[r2SCAN+rVV10] diamond(111), with one H on each top C atom, after replacing 4.6 H per nm² by F, cell area 0.88 nm² (remark: from a provisional projection): mean F-C ICOHP for added fluorine bonded to 1 C = -10.68 eV, ⟨ICOBI⟩(F–C), added F, CN_C = 1 = 0.82